First-principles data

## RhGeO4 [Cmmm]
PBEsol results
density of states within about 0.2 eV of the Fermi level: 0.480 states/eV per atom
shear modulus (Hill average): 109.4 GPa
Young's modulus (Hill average): 285.9 GPa
Poisson's ratio (Hill average): 0.307
longitudinal speed of sound in a polycrystal: 7.660 km/s
transverse speed of sound in a polycrystal: 4.045 km/s

## trigonal Mg$_6$Pt$_2$Ag [#164], (10-11) facet, 7.2 Å thick
HSE06 results
density of states within about 0.2 eV of the Fermi level: 0.357 states/eV per atom

## orthorhombic ScAg$_2$Zn [#63], (001) facet, 6.9 Å thick
LDA results
density of states within about 0.2 eV of the Fermi level: 1.087 states/eV per atom

## Hf4Sb2AsP [P-3m1], (11-20) surface, 9.5 Å film
optB88-vdW results
density of states within about 0.2 eV of the Fermi level: 0.431 states/eV per atom